First-principles data

According to SOGGA11, Pd$_3$In$_2$Sn$_3$ intermetallic [R$\bar{3}$m, no. 166] has a density of states within about 0.2 eV of the Fermi level of 0.387 states/eV per atom.

At the r²SCAN+SOC level, WGe2 [I4/mmm] (+2.4% biaxial strain in the (110) plane) shows a density of states within about 0.2 eV of the Fermi level of 0.268 states/eV per atom, a mean Fermi velocity of 4.438 10⁵ m/s, an energy relative to the unstrained cell of 23.47 meV/atom and a mean in-plane stress, positive in tension of 9.713 GPa.

At the PBEsol level, PdNi2InSb [P3m1] (+1% biaxial strain in the (0001) plane) shows a density of states within about 0.2 eV of the Fermi level of 0.537 states/eV per atom, an energy relative to the unstrained cell of 2.969 meV/atom and a mean in-plane stress, positive in tension of 2.910 GPa.

At the r²SCAN-L level, CoSn [Pm-3m] (on the lattice of CoAl) shows a density of states within about 0.2 eV of the Fermi level of 0.727 states/eV per atom and a mean Fermi velocity of 3.969 10⁵ m/s.

At the LDA level, monoclinic tantalum(IV) telluride [C2/m, no. 12] (+3% equibiaxial strain in (100)) shows a density of states within about 0.2 eV of the Fermi level of 0.413 states/eV per atom.

At the revTPSS level, ReCr$_5$ intermetallic [Cmmm, no. 65] shows a density of states within about 0.2 eV of the Fermi level of 0.903 states/eV per atom.

At the r²SCAN level, Cu$_5$Ir intermetallic [Amm2, no. 38] shows a density of states within about 0.2 eV of the Fermi level of 0.524 states/eV per atom.

At the LDA level, the tungsten molybdenum nitride W$_3$Mo$_2$N$_5$ [Cm, no. 8] shows a density of states within about 0.2 eV of the Fermi level of 0.529 states/eV per atom.

At the r²SCAN level, CoCuAuNi$_2$ intermetallic [P4mm, no. 99] (+1.6% equibiaxial strain in (001)) shows a density of states within about 0.2 eV of the Fermi level of 0.863 states/eV per atom, a spin polarisation near the Fermi level of -64.19 %, a largest spin moment on one atom of 2.071 μB, an energy relative to the unstrained cell of 1.315 meV/atom and a mean in-plane stress, positive in tension of 1.079 GPa.

According to PBEsol, Ba2InBi5 [I4mm] (-2.4% uniaxial strain along [110]) has a density of states within about 0.2 eV of the Fermi level of 0.584 states/eV per atom, an energy relative to the unstrained cell of 1.843 meV/atom and a uniaxial stress, positive in tension of -0.747 GPa.

According to r²SCAN, CoAg$_3$Cu$_4$ intermetallic [P2/m, no. 10] has a density of states within about 0.2 eV of the Fermi level of 0.344 states/eV per atom, a spin polarisation near the Fermi level of -14.50 % and a largest spin moment on one atom of 1.952 μB.

According to WC, NiLiC$_2$O$_6$ [R$\bar{3}$, no. 148] has a density of states within about 0.2 eV of the Fermi level of 0.438 states/eV per atom, a spin polarisation near the Fermi level of 100 % and a largest spin moment on one atom of 0.911 μB.

At the HSE06 level, Co$_3$Pd$_4$Ni intermetallic [Pmm2, no. 25] (uniaxial [010] strain of +0.5%) shows a density of states within about 0.2 eV of the Fermi level of 0.384 states/eV per atom, a spin polarisation near the Fermi level of -47.47 % and a largest spin moment on one atom of 2.438 μB.

According to BLYP, Ti2TaMoCu2 [#99] has a density of states within about 0.2 eV of the Fermi level of 0.817 states/eV per atom.

At the AM05 level, PtNiAg2Al6 [Amm2] shows a density of states within about 0.2 eV of the Fermi level of 0.234 states/eV per atom.

At the HSE06 level, HgPb3S3Se [Pmmm] shows a density of states within about 0.2 eV of the Fermi level of 0.021 states/eV per atom.

According to r²SCAN, PtSbSe [Pmn21] has a density of states within about 0.2 eV of the Fermi level of 0.487 states/eV per atom, a shear modulus (Hill average) of 31.46 GPa, a Young's modulus (Hill average) of 86.01 GPa, an energy relative to the P213 structure of 17.26 meV/atom, a Poisson's ratio (Hill average) of 0.367 and a longitudinal speed of sound in a polycrystal of 3.933 km/s.

At the PBEsol level, the rubidium rhodium oxide RbRh$_3$O$_6$ [C2/m, no. 12] shows a density of states within about 0.2 eV of the Fermi level of 0.817 states/eV per atom.

At the r²SCAN level, AgSn [Pm-3m] shows a density of states within about 0.2 eV of the Fermi level of 0.334 states/eV per atom and a mean Fermi velocity of 12.81 10⁵ m/s.

According to PBEsol, MoSi$_2$ (moly disilicide) [Cmcm, no. 63] (with the lattice vectors of TiSi$_2$) has a density of states within about 0.2 eV of the Fermi level of 0.652 states/eV per atom.

At the HSE06 level, PtCoO2 [R-3m] (-2% uniaxial strain along [1-100]) shows a density of states within about 0.2 eV of the Fermi level of 0.064 states/eV per atom, an energy relative to the unstrained cell of 2.126 meV/atom and a uniaxial stress, positive in tension of -4.534 GPa.

At the r²SCAN level, Ru2BiO6 [P-31m] (remark: doubtful: the average over energy may be far from the value at the Fermi level itself, and can even change the other way) shows a density of states within about 0.2 eV of the Fermi level of 0.817 states/eV per atom.

At the optB88-vdW level, CrPt$_6$In intermetallic [P4/mmm, no. 123] shows a density of states within about 0.2 eV of the Fermi level of 1.096 states/eV per atom, a spin polarisation near the Fermi level of 45.69 % and a largest spin moment on one atom of 2.506 μB.

According to PBEsol, Ba$_3$Al$_2$In$_4$ intermetallic [C2/m, no. 12] (with the lattice vectors of Sr$_3$Al$_2$In$_4$) has a density of states within about 0.2 eV of the Fermi level of 0.498 states/eV per atom.